DFT results

formation of [Ba(C5H7O2)(H2O)7]⁺ from [Ba(H2O)9]²⁺ and C5H7O2⁻ with release of 2 H2O in aqueous solution, ligand, in any protonation state: acetylacetonate by PBE0-D3(BJ)/SMD//B3LYP-D4 with no outer waters (remark: the same calculation in ωB97M-V/SMD missed its lab check; the method's mean absolute error on like measurements is 8.8 log units) -> log10 of the complex formation constant at 25 °C 5.9
single Cu adatom on the Rh(111) surface by transition-state theory on PBEsol (remark: the same calculation in r2SCAN+rVV10 missed its lab check on barriers; only a scale, as the barrier is under 3 kT) -> k_hop per path along the easiest direction (T = 250 °C) 1.4e+11 s⁻¹, k_hop per path along the easiest direction (T = 400 °C) 2.5e+11 s⁻¹